crystal, space group, system, functional, remark, C_Q(⁹¹Zr) [MHz], quadrupole asymmetry parameter
ordered Hf0.5Zr0.5O2, Pc, "Al–W complex (Al_Hf–W_Hf), polar orthorhombic phase, Hf and Zr in alternate (001) planes, charge 0, spin 1/2, about C1 symmetry, nucleus: Zr with 7 O at 2.01 to 2.35 Å, 3.46 Å from the atom with the most spin", HSE06, not checked against measurements, -28.2, 0.88
monoclinic ZrO2, P21/c, "Cl–vacancy complex (Cl_O–Vac_O), charge 0, spin 1/2, on the O site with 3 Zr at a mean 2.09 Å and the O site with 3 Zr at a mean 2.09 Å, about C1 symmetry, nucleus: Zr with 6 O at 2.03 to 2.32 Å and 1 Cl at 2.47 Å, 4.59 Å from the atom with the most spin", HSE06, not checked against measurements, -31.0, 0.68